DFT results

With hybrid DFT (HSE06), we obtain for Pt₂NbSeS₂Te₃ (Cm) a DOS near E_F (about ±0.4 eV) of 0.359 states/eV per atom.

With r²SCAN+rVV10, we obtain for intermetallic V₄Ni₂Pd (Cmmm) a DOS near E_F (about ±0.4 eV) of 1.021 states/eV per atom and an excess enthalpy over a mechanical mixture of P6/mmm V₄Ni₃ and P6/mmm V₄Pd₃ of 6.917 meV atom⁻¹.

With hybrid DFT (HSE06), we obtain for a neutral vacancy on the Al sublattice (VAl) (site 2 of 2) in intermetallic Co₂NiCuAl₄ (Amm2) (supercell of 32 atoms) a DOS near E_F (about ±0.4 eV) of 0.333 states/eV per atom.

With r²SCAN+rVV10, we obtain for a neutral Sn-on-Mn antisite in MnCo2Sn (P4/mmm) (32-atom cell) a DOS near E_F (about ±0.4 eV) of 0.551 states/eV per atom, a spin polarization ratio near the Fermi energy of -1.99 %, a M_tot per cell of 38.28 Bohr magnetons and a maximum local spin moment of 3.516 Bohr magnetons.

Calculations on intermetallic TaTiNb₂Zn₁₂ (I4/mmm) with HSEsol yield a DOS near E_F (about ±0.4 eV) of 0.349 states/eV per atom.

Calculations on N on the O site (NO) (next to 2 Ta) in barium scandium tantalum oxide Ba₃ScTa₂O₉ (P-3m1) (sublattice concentration 1/18) with DFT (r2SCAN) yield a DOS near E_F (about ±0.4 eV) of 0.155 states/eV per atom.

With rev-vdW-DF2, we obtain for Sr on the Ba site (SrBa) in intermetallic BaPdGa (P6₃/mmc) (x_Sr = 25%) a DOS near E_F (about ±0.4 eV) of 0.740 states/eV per atom.

With SCAN, we obtain for Al₂Cu₄Rh₄Nb₃Ti₃ (Fmm2) a DOS near E_F (about ±0.4 eV) of 0.728 states/eV per atom.